Simulation summary

crystal; space group; theory; magnetization M [Bohr magnetons per atom]
MnTe; P4222; r2SCAN+rVV10; 0.00